Simulation summary

Crystal  Space group  Case  Theory  net Bader charge of cadmium [e]  Local magnetic moment on Cd [Bohr magnetons]  Ω_rel [Å3]  Closest Cd-N contact [Å]
WN  Pm-3m  added Cd atom, having taken the site of one W, which it pushed off  r2SCAN  0.85  0  13.3  2.16